At the rev-vdW-DF2 level, the reaction Al(hfac)Cl* → Al(hfac)* + Cl* on Al-terminated θ-CuAl2(001) (hfac: hexafluoroacetylacetonate) shows an Al-Cl separation at the saddle point for the dissociating bond of 3.49 Å, an imaginary frequency of the transition state (magnitude, rigid slab) of 16 cm-1, a q_Bader(ads) at the TS of -2.37 e and a zero-point energy correction to the forward activation energy of -0.02 eV.
According to ωB97M-V//ωB97X-D3(BJ), gaseous WCl5(OH2)⁻ (anion of: aquapentachlorotungsten) has a spin multiplicity of the lowest electronic state of 3.